Calculated properties

HSE06 predicts that Ag2CdSnSe2S2 [C2] has a calculated least direct gap of 1.00 eV and a calculated band gap with spin-orbit coupling of 0.97 eV.